Simulation summary

Task: estimate the HSE06 result for a (010) film of Ag2AlF5 (about 14 Å thick (on the ordered crystal's own axes), with H for the outermost F).
Answer: EA 4.0 eV

Q: What does sX-LDA give for a (11-20)-oriented surface of MgPb₂SSe₂ in P3m1 (6.1 Å film)?
A: The EA is 4.0 eV.

Task: estimate the r2SCAN+SOC result for a (110)-oriented surface of Ba₃ZnN₂O in P4/mmm (14.4 Å film).
Answer: EA 1.8 eV

Task: estimate the HSE03 result for the (100) surface of Li2BaAs2 in I4/mmm (11.2 Å film).
Answer: EA 2.1 eV